{"formula": "Sc-Co-Ga compound Sc₂CoGa", "sg": "Fm3̄m", "case": "Sc_Ga⁰, 32-atom cell", "xc": "LDA (VWN)", "remark": "not the ground state", "electronic density of states near the Fermi level (within about 0.4 eV) [states/eV per atom]": 0.847, "M_tot per cell [μB]": 0.001, "maximum local spin moment [μB]": 0.000}
{"formula": "yttrium carbide (Y₅C)", "sg": "R3̄m", "xc": "GGA-PBEsol", "electronic density of states near the Fermi level (within about 0.4 eV) [states/eV per atom]": 1.165}
{"formula": "Ta-Mo compound TaMo₆", "sg": "R3̄", "xc": "HSE06 hybrid DFT", "electronic density of states near the Fermi level (within about 0.4 eV) [states/eV per atom]": 0.412}
{"formula": "Mn-Ru-Co compound Mn₄RuCo₃", "sg": "Pmmm", "xc": "optPBE-vdW", "electronic density of states near the Fermi level (within about 0.4 eV) [states/eV per atom]": 0.917, "spin polarization near the Fermi level [%]": 69.98, "maximum local spin moment [μB]": 2.862}
{"formula": "Y-Fe-Zn compound Y₄FeZn₃", "sg": "P4/mmm", "xc": "r²SCAN+rVV10", "remark": "doubtful: the run may have ended in a false, metastable or unconverged electronic or spin state", "electronic density of states near the Fermi level (within about 0.4 eV) [states/eV per atom]": 0.927, "spin polarization near the Fermi level [%]": -26.64}
{"formula": "Ti₃Pd₃Ge₂Si", "sg": "P6̄2m", "xc": "r2SCAN meta-GGA", "remark": "doubtful: the average over energy may be far from the value at the Fermi level itself, and can even change the other way", "electronic density of states near the Fermi level (within about 0.4 eV) [states/eV per atom]": 0.589}
{"formula": "Sr-Pd-Zn-Ga compound SrPdZnGa", "sg": "R3m", "xc": "GGA-PBEsol", "electronic density of states near the Fermi level (within about 0.4 eV) [states/eV per atom]": 0.475}
{"formula": "SrMg5", "sg": "P4/mmm", "case": "Zr substituting for Sr, 1 in 9", "xc": "r2SCAN meta-GGA", "remark": "doubtful", "electronic density of states near the Fermi level (within about 0.4 eV) [states/eV per atom]": 0.443}
{"formula": "Sc-Ni compound ScNi₂", "sg": "Fd3̄m", "case": "Zn_Ni, 6.25% Zn", "xc": "HSE03", "electronic density of states near the Fermi level (within about 0.4 eV) [states/eV per atom]": 0.549}
{"formula": "copper bismuth oxide (Cu₇BiO₁₂)", "sg": "Im3̄", "xc": "HSE06 hybrid DFT", "electronic density of states near the Fermi level (within about 0.4 eV) [states/eV per atom]": 0.236}
{"formula": "Ti-Sn compound Ti₅Sn₃", "sg": "P6₃/mcm", "case": "Bi_Ti (8-fold site), 1 in 20", "xc": "GGA-PBEsol", "electronic density of states near the Fermi level (within about 0.4 eV) [states/eV per atom]": 0.955}
{"formula": "La₆InAu₁₁Ag₃Ga₉", "sg": "C222", "xc": "r2SCAN meta-GGA", "electronic density of states near the Fermi level (within about 0.4 eV) [states/eV per atom]": 0.519}
{"formula": "calcium gold gallium germanide (CaAu₂GaGe)", "sg": "P4/nmm", "case": "V_Ge⁰, 30-atom cell", "xc": "GGA-PBEsol", "electronic density of states near the Fermi level (within about 0.4 eV) [states/eV per atom]": 0.426}
{"formula": "magnesium nickel arsenide (MgNi₄As₂)", "sg": "P4₂/mnm", "case": "V_As⁰, 28-atom cell", "xc": "DFT-LDA", "electronic density of states near the Fermi level (within about 0.4 eV) [states/eV per atom]": 0.627}
{"formula": "NiAlGe", "sg": "F-43m", "xc": "r2SCAN meta-GGA", "electronic density of states near the Fermi level (within about 0.4 eV) [states/eV per atom]": 0.325}
{"formula": "IrNiCu2Al4", "sg": "Cmm2", "xc": "GGA-PBEsol", "electronic density of states near the Fermi level (within about 0.4 eV) [states/eV per atom]": 0.283}
{"formula": "Sc5As2Se2", "sg": "Cmce", "case": "Y substituting for Sc (next to 4 As and 2 Se), 1 in 20", "xc": "HSE06 hybrid DFT", "electronic density of states near the Fermi level (within about 0.4 eV) [states/eV per atom]": 0.573}
{"formula": "ordered Mg₁.₅Zn₁.₅La", "sg": "R3m", "case": "La_Mg⁰ (next to 4 La, 4 Mg and 6 Zn), 32-atom cell", "xc": "TM", "electronic density of states near the Fermi level (within about 0.4 eV) [states/eV per atom]": 0.504}
{"formula": "calcium titanium oxide (CaTi₂O₄)", "sg": "Cmcm", "case": "Sb_Ca, 1 in 6", "xc": "r²SCAN+D3(BJ)-ATM+SOC", "electronic density of states near the Fermi level (within about 0.4 eV) [states/eV per atom]": 0.430}
{"formula": "iron palladium aluminum boride (Fe₂PdAl₂B₂)", "sg": "Cmmm", "case": "Fe_Al⁰, 35-atom cell", "xc": "MGGAC", "electronic density of states near the Fermi level (within about 0.4 eV) [states/eV per atom]": 0.326, "spin polarization near the Fermi level [%]": -13.06, "M_tot per cell [μB]": 19.33, "maximum local spin moment [μB]": 3.062}
{"formula": "Mg2LaSi2", "sg": "I4/mmm", "case": "neutral La-on-Mg antisite, 25-atom cell", "xc": "r2SCAN meta-GGA", "electronic density of states near the Fermi level (within about 0.4 eV) [states/eV per atom]": 0.434}
{"formula": "strontium copper oxide (SrCu₂O₃)", "sg": "Cmmm", "xc": "HSE06 hybrid DFT", "electronic density of states near the Fermi level (within about 0.4 eV) [states/eV per atom]": 0.241}
{"formula": "Sc8SiAs3Te4", "sg": "R-3m", "case": "S substituting for Te (site 1 of 2), 1 in 8", "xc": "GGA-PBEsol", "electronic density of states near the Fermi level (within about 0.4 eV) [states/eV per atom]": 0.383}
{"formula": "Sc₄As₃Se", "sg": "Pm3̄m", "case": "Seᵢ⁰, 32-atom cell", "xc": "r2SCAN meta-GGA", "electronic density of states near the Fermi level (within about 0.4 eV) [states/eV per atom]": 0.200}